Computed values

Ge-H oxidation of GeH2(GeH3)-H (Ge cluster model) by CH3COOOH(aq), oxidation in a single elementary step, 1 molar etchant, 3 more waters included explicitly | r²SCAN-D4/SMD//B3LYP-D4 (remark: this method missed its lab check; the change with temperature is unreliable; B3LYP-D4 and ωB97M-V disagree, so the saddle may be misplaced; ωB97M-V's barriers for Ge and SiGe are far above those from measured etch rates) | log10 of the Eyring rate constant per bond (s⁻¹) at 80 °C and 1 M etchant 1.5
W_6 cluster adsorbed on W(110), lowest-energy flat-lying configuration | r²SCAN+rVV10 | r_min(W-W) within the cluster 2.55 Å | shortest interatomic distance to W in the surface 2.53 Å | net Bader charge of the cluster -0.70 e | net spin magnetisation of the cluster by Hirshfeld partitioning 1.0 Bohr magnetons | E_adh, frozen free-cluster reference (positive = bound) 26.42 eV